DFT results

Q: What does GGA-PBEsol give for polar orthorhombic (Pca21) Hf0.5Zr0.5O2 with Y on 12.5% of the cation sites and compensating vacancies on 3.12% of the O sites ((111) film at +2% biaxial strain, one quasi-random Hf14Zr14Y4O62 cell, uniform polarization reversal with oxygen crossing the cation planes, through Pbcm) (remark: the same calculation in r2SCAN+rVV10 missed its lab check; the polar phase is strongly distorted; real films switch at far lower fields)?
A: The intrinsic coercive field from the path's steepest slope (forward) is 22.4 MV/cm and the intrinsic coercive field from the path's steepest slope (backward) is 23.1 MV/cm.

Q: What does r2SCAN+rVV10 give for polar orthorhombic (Pca21) ZrO2 ((101) film at +2% biaxial strain, uniform polarization reversal with the polar and spacer layers swapping roles) (remark: this method missed its lab check; real films switch at far lower fields)?
A: The intrinsic coercive field from the path's steepest slope (forward) is 7.4 MV/cm and the intrinsic coercive field from the path's steepest slope (backward) is 7.4 MV/cm.

Q: What does LDA give for Ce-alloyed polar Pca2₁ Hf0.5Zr0.5O2 with Ce on 12.5% of cation sites (film orientation (111), biaxial strain -2%, one Hf14Zr14Ce4O64 SQS, switching path: uniform, via Pbcm, oxygen through the cation planes) (remark: the same calculation in r2SCAN+rVV10 missed its lab check; real films switch at far lower fields)?
A: The intrinsic coercive field from the path's steepest slope (forward) is 16.2 MV/cm and the intrinsic coercive field from the path's steepest slope (backward) is 14.2 MV/cm.

Task: estimate the r²SCAN result for Ca-Zr co-doped wurtzite AlN with 16.7% Ca and 16.7% Zr on the cation sites ((0001) layer under equibiaxial strain of 0%, one Al32Ca8Zr8N48 special quasi-random cell, domain-wall-free polarity inversion through the h-BN-like layered structure) (remark: the same calculation in r2SCAN+rVV10 missed its lab check; real films switch at far lower fields).
Answer: intrinsic coercive field from the path's steepest slope (forward) 27.7 MV/cm and intrinsic coercive field from the path's steepest slope (backward) 27.6 MV/cm

Task: estimate the r²SCAN result for wurtzite Al0.75Sc0.25N doped with Hf (6.25% of cation sites), charge-compensated by cation vacancies (2.08% of cation sites) ((0001) layer under equibiaxial strain of +2%, one Al32Sc12Hf3N48 special quasi-random cell, domain-wall-free polarity inversion through the h-BN-like layered structure) (remark: the same calculation in r2SCAN+rVV10 missed its lab check; real films switch at far lower fields).
Answer: intrinsic coercive field from the path's steepest slope (forward) 13.4 MV/cm and intrinsic coercive field from the path's steepest slope (backward) 12.7 MV/cm

Task: estimate the GGA-PBEsol result for Pca2₁ ZrO2 with 6.25% Mg on cation sites, compensated by vacancies on 3.12% of O sites (film orientation (111), biaxial strain 0%, one Zr30Mg2O62 SQS, switching path: uniform, via Pbcm, oxygen through the cation planes) (remark: the same calculation in r2SCAN+rVV10 missed its lab check; real films switch at far lower fields).
Answer: intrinsic coercive field from the path's steepest slope (forward) 17.8 MV/cm and intrinsic coercive field from the path's steepest slope (backward) 15.5 MV/cm

Q: What does GGA-PBEsol give for Sr-Zr co-doped wurtzite GaN with 4.17% Sr and 4.17% Zr on the cation sites (0 GPa, one Ga44Sr2Zr2N48 quasirandom supercell, spatially uniform +P to −P switching through P6_3/mmc) (remark: the same calculation in r2SCAN+rVV10 missed its lab check; real films switch at far lower fields)?
A: The intrinsic coercive field from the path's steepest slope (forward) is 35.1 MV/cm and the intrinsic coercive field from the path's steepest slope (backward) is 34.0 MV/cm.

Task: estimate the r²SCAN result for Ge/Ti co-substituted Pca2₁ Hf0.5Zr0.5O2 (Ge on 6.25% of cation sites, Ti on 6.25% of cation sites) (fully relaxed, one Hf14Zr14Ge2Ti2O64 SQS, uniform switching through the tetragonal P4_2/nmc structure) (remark: the same calculation in r2SCAN+rVV10 missed its lab check; real films switch at far lower fields).
Answer: intrinsic coercive field from the path's steepest slope (forward) 8.1 MV/cm and intrinsic coercive field from the path's steepest slope (backward) 6.2 MV/cm

Task: estimate the r²SCAN result for Pca2₁ ZrO2 with 12.5% Sc on cation sites, compensated by vacancies on 3.12% of O sites ((111) epitaxial film, biaxial strain of 0%, alloy modelled by one Zr28Sc4O62 SQS, spatially uniform switching where the spacer layers turn polar and the polar layers turn into spacers) (remark: the same calculation in r2SCAN+rVV10 missed its lab check; the polar phase is strongly distorted; real films switch at far lower fields).
Answer: intrinsic coercive field from the path's steepest slope (forward) 6.3 MV/cm and intrinsic coercive field from the path's steepest slope (backward) 2.6 MV/cm

Task: estimate the r2SCAN+rVV10 result for Si-alloyed polar Pca2₁ Hf0.75Zr0.25O2 with Si on 3.12% of cation sites (zero stress, one Hf23Zr8SiO64 SQS supercell, coherent switching, oxygen moving across the cation planes, Pbcm pathway) (remark: this method missed its lab check; real films switch at far lower fields).
Answer: intrinsic coercive field from the path's steepest slope (forward) 18.8 MV/cm and intrinsic coercive field from the path's steepest slope (backward) 19.5 MV/cm

Q: What does r²SCAN give for polar orthorhombic (Pca21) ZrO2 with uncompensated vacancies on 3.12% of the O sites ((001) film at 0% biaxial strain, Zr32O62 cell, uniform polarization reversal through the tetragonal structure) (remark: the same calculation in r2SCAN+rVV10 missed its lab check; real films switch at far lower fields)?
A: The intrinsic coercive field from the path's steepest slope (forward) is 10.6 MV/cm and the intrinsic coercive field from the path's steepest slope (backward) is 10.6 MV/cm.

Task: estimate the LDA result for Mg/W co-substituted Pca2₁ HfO2 (Mg on 3.12% of cation sites, W on 3.12% of cation sites) (zero stress, one Hf30MgWO64 SQS supercell, coherent switching, oxygen moving across the cation planes, Pbcm pathway) (remark: the same calculation in r2SCAN+rVV10 missed its lab check; real films switch at far lower fields).
Answer: intrinsic coercive field from the path's steepest slope (forward) 19.4 MV/cm and intrinsic coercive field from the path's steepest slope (backward) 20.4 MV/cm

Q: What does r²SCAN give for polar orthorhombic (Pca21) Hf0.5Zr0.5O2 with Sr on 3.12% of the cation sites and compensating vacancies on 1.56% of the O sites ((111) film at -3% biaxial strain, one quasi-random Zr16Hf15SrO63 cell, uniform polarization reversal with oxygen crossing the cation planes, through Pbcm) (remark: the same calculation in r2SCAN+rVV10 missed its lab check; real films switch at far lower fields)?
A: The intrinsic coercive field from the path's steepest slope (forward) is 15.7 MV/cm and the intrinsic coercive field from the path's steepest slope (backward) is 19.0 MV/cm.

Q: What does GGA-PBEsol give for polar orthorhombic (Pca21) ZrO2 with N on 3.12% of the anion sites and compensating vacancies on 1.56% of the O sites ((111) film at -2% biaxial strain, Zr32O61N2 cell, uniform polarization reversal with the polar and spacer layers swapping roles) (remark: the same calculation in r2SCAN+rVV10 missed its lab check; real films switch at far lower fields)?
A: The intrinsic coercive field from the path's steepest slope (forward) is 9.6 MV/cm and the intrinsic coercive field from the path's steepest slope (backward) is 4.8 MV/cm.

Q: What does r²SCAN give for Sc/W co-substituted Pca2₁ ZrO2 (Sc on 12.5% of cation sites, W on 6.25% of cation sites) (zero stress, one Zr26Sc4W2O64 SQS supercell, coherent switching, oxygen moving across the cation planes, Pbcm pathway) (remark: the same calculation in r2SCAN+rVV10 missed its lab check; real films switch at far lower fields)?
A: The intrinsic coercive field from the path's steepest slope (forward) is 15.8 MV/cm and the intrinsic coercive field from the path's steepest slope (backward) is 16.0 MV/cm.

Task: estimate the GGA-PBEsol result for wurtzite Al0.75Sc0.25N doped with Zr (6.25% of cation sites), charge-compensated by cation vacancies (2.08% of cation sites) ((0001) layer under equibiaxial strain of -1%, one Al32Sc12Zr3N48 special quasi-random cell, domain-wall-free polarity inversion through the h-BN-like layered structure) (remark: the same calculation in r2SCAN+rVV10 missed its lab check; real films switch at far lower fields).
Answer: intrinsic coercive field from the path's steepest slope (forward) 20.7 MV/cm and intrinsic coercive field from the path's steepest slope (backward) 20.4 MV/cm

Task: estimate the LDA result for polar orthorhombic (Pca21) ZrO2 with La on 6.25% of the cation sites and compensating vacancies on 1.56% of the O sites ((001) film at -1% biaxial strain, one quasi-random Zr30La2O63 cell, uniform polarization reversal with oxygen crossing the cation planes, through Pbcm) (remark: the same calculation in r2SCAN+rVV10 missed its lab check; real films switch at far lower fields).
Answer: intrinsic coercive field from the path's steepest slope (forward) 15.9 MV/cm and intrinsic coercive field from the path's steepest slope (backward) 14.9 MV/cm

Task: estimate the GGA-PBEsol result for wurtzite AlN doped with Zr (6.25% of cation sites), charge-compensated by cation vacancies (2.08% of cation sites) ((0001) layer under equibiaxial strain of +2%, one Al44Zr3N48 special quasi-random cell, domain-wall-free polarity inversion through the h-BN-like layered structure) (remark: the same calculation in r2SCAN+rVV10 missed its lab check; real films switch at far lower fields).
Answer: intrinsic coercive field from the path's steepest slope (forward) 18.8 MV/cm and intrinsic coercive field from the path's steepest slope (backward) 18.8 MV/cm

Task: estimate the GGA-PBEsol result for Sr/Nb co-substituted Pca2₁ Hf0.5Zr0.5O2 (Sr on 6.25% of cation sites, Nb on 12.5% of cation sites) (zero stress, one Hf13Zr13Nb4Sr2O64 SQS supercell, coherent switching, oxygen moving across the cation planes, Pbcm pathway) (remark: the same calculation in r2SCAN+rVV10 missed its lab check; real films switch at far lower fields).
Answer: intrinsic coercive field from the path's steepest slope (forward) 14.1 MV/cm and intrinsic coercive field from the path's steepest slope (backward) 16.6 MV/cm

Q: What does LDA give for La/V co-substituted Pca2₁ ZrO2 (La on 3.12% of cation sites, V on 3.12% of cation sites) (zero stress, one Zr30LaVO64 SQS supercell, coherent switching, oxygen moving across the cation planes, Pbcm pathway) (remark: the same calculation in r2SCAN+rVV10 missed its lab check; real films switch at far lower fields)?
A: The intrinsic coercive field from the path's steepest slope (forward) is 13.1 MV/cm and the intrinsic coercive field from the path's steepest slope (backward) is 11.7 MV/cm.

Task: estimate the r2SCAN+rVV10 result for Ca-Zr co-doped wurtzite Al0.75Sc0.25N with 8.33% Ca and 8.33% Zr on the cation sites (0 GPa, one Al28Sc12Zr4Ca4N48 quasirandom supercell, spatially uniform +P to −P switching through P6_3/mmc) (remark: this method missed its lab check; real films switch at far lower fields).
Answer: intrinsic coercive field from the path's steepest slope (forward) 11.8 MV/cm and intrinsic coercive field from the path's steepest slope (backward) 10.8 MV/cm

Task: estimate the r2SCAN+rVV10 result for polar orthorhombic (Pca21) HfO2 with In on 6.25% of the cation sites and compensating vacancies on 1.56% of the O sites ((001) film at 0% biaxial strain, one quasi-random Hf30In2O63 cell, uniform polarization reversal with the polar and spacer layers swapping roles) (remark: this method missed its lab check; real films switch at far lower fields).
Answer: intrinsic coercive field from the path's steepest slope (forward) 15.6 MV/cm and intrinsic coercive field from the path's steepest slope (backward) 14.9 MV/cm

Q: What does r²SCAN give for Sr/Nb co-substituted Pca2₁ HfO2 (Sr on 3.12% of cation sites, Nb on 6.25% of cation sites) (zero stress, one Hf29Nb2SrO64 SQS supercell, coherent switching, oxygen moving across the cation planes, Pbcm pathway) (remark: the same calculation in r2SCAN+rVV10 missed its lab check; real films switch at far lower fields)?
A: The intrinsic coercive field from the path's steepest slope (forward) is 18.4 MV/cm and the intrinsic coercive field from the path's steepest slope (backward) is 19.7 MV/cm.

Task: estimate the r2SCAN+rVV10 result for Sn-alloyed polar Pca2₁ HfO2 with Sn on 6.25% of cation sites ((001)-oriented film at 0% epitaxial strain, biaxial, one Hf30Sn2O64 special quasirandom structure, uniform switching through the t-phase) (remark: this method missed its lab check; real films switch at far lower fields).
Answer: intrinsic coercive field from the path's steepest slope (forward) 20.5 MV/cm and intrinsic coercive field from the path's steepest slope (backward) 19.8 MV/cm

Task: estimate the GGA-PBEsol result for anion-doped polar o-HfO2 with 3.12% of the anion sites occupied by N and 1.56% of the O sites vacant as charge compensation ((001)-oriented film under 0% in-plane biaxial strain, Hf32O61N2 cell, homogeneous switching through the tetragonal structure) (remark: the same calculation in r2SCAN+rVV10 missed its lab check; real films switch at far lower fields).
Answer: intrinsic coercive field from the path's steepest slope (forward) 16.2 MV/cm and intrinsic coercive field from the path's steepest slope (backward) 13.2 MV/cm

Q: What does LDA give for calcium-doped wurtzite ZnO (8.33% of cation sites) ((0001) layer under equibiaxial strain of +2%, one Zn44Ca4O48 special quasi-random cell, domain-wall-free polarity inversion through the h-BN-like layered structure) (remark: the same calculation in r2SCAN+rVV10 missed its lab check; real films switch at far lower fields)?
A: The intrinsic coercive field from the path's steepest slope (forward) is 18.8 MV/cm and the intrinsic coercive field from the path's steepest slope (backward) is 18.8 MV/cm.

Q: What does GGA-PBEsol give for wurtzite ZnO doped with Al (4.17% of cation sites), charge-compensated by cation vacancies (2.08% of cation sites) (0 GPa, one Zn45Al2O48 quasirandom supercell, spatially uniform +P to −P switching through P6_3/mmc) (remark: the same calculation in r2SCAN+rVV10 missed its lab check; real films switch at far lower fields)?
A: The intrinsic coercive field from the path's steepest slope (forward) is 16.6 MV/cm and the intrinsic coercive field from the path's steepest slope (backward) is 18.4 MV/cm.

Task: estimate the GGA-PBEsol result for wurtzite Al0.75Sc0.25N doped with Si (6.25% of cation sites), charge-compensated by cation vacancies (2.08% of cation sites) ((0001) layer under equibiaxial strain of -3%, one Al32Sc12Si3N48 special quasi-random cell, domain-wall-free polarity inversion through the h-BN-like layered structure) (remark: the same calculation in r2SCAN+rVV10 missed its lab check; real films switch at far lower fields).
Answer: intrinsic coercive field from the path's steepest slope (forward) 36.1 MV/cm and intrinsic coercive field from the path's steepest slope (backward) 36.7 MV/cm

Task: estimate the r2SCAN+rVV10 result for Mg-Hf co-doped wurtzite AlN with 16.7% Mg and 16.7% Hf on the cation sites ((0001) layer under equibiaxial strain of +1%, one Al32Mg8Hf8N48 special quasi-random cell, domain-wall-free polarity inversion through the h-BN-like layered structure) (remark: this method missed its lab check; real films switch at far lower fields).
Answer: intrinsic coercive field from the path's steepest slope (forward) 19.8 MV/cm and intrinsic coercive field from the path's steepest slope (backward) 19.3 MV/cm

Q: What does LDA give for polar orthorhombic (Pca21) Hf0.5Zr0.5O2 with Y on 9.38% of the cation sites and V on 9.38% of the cation sites (stress-free, one quasi-random Hf13Zr13Y3V3O64 cell, uniform polarization reversal through the tetragonal structure) (remark: the same calculation in r2SCAN+rVV10 missed its lab check; the polar phase is strongly distorted; real films switch at far lower fields)?
A: The intrinsic coercive field from the path's steepest slope (forward) is 12.5 MV/cm and the intrinsic coercive field from the path's steepest slope (backward) is 10.5 MV/cm.

Task: estimate the r²SCAN result for Pca2₁ HfO2 with 6.25% Y on cation sites, compensated by vacancies on 1.56% of O sites (film orientation (001), biaxial strain -2%, one Hf30Y2O63 SQS, switching path: uniform, via Pbcm, oxygen through the cation planes) (remark: the same calculation in r2SCAN+rVV10 missed its lab check; real films switch at far lower fields).
Answer: intrinsic coercive field from the path's steepest slope (forward) 22.1 MV/cm and intrinsic coercive field from the path's steepest slope (backward) 21.6 MV/cm

Q: What does r²SCAN give for Li-Si co-doped wurtzite GaN with 4.17% Li and 8.33% Si on the cation sites (0 GPa, one Ga42Si4Li2N48 quasirandom supercell, spatially uniform +P to −P switching through P6_3/mmc) (remark: the same calculation in r2SCAN+rVV10 missed its lab check; real films switch at far lower fields)?
A: The intrinsic coercive field from the path's steepest slope (forward) is 40.8 MV/cm and the intrinsic coercive field from the path's steepest slope (backward) is 42.4 MV/cm.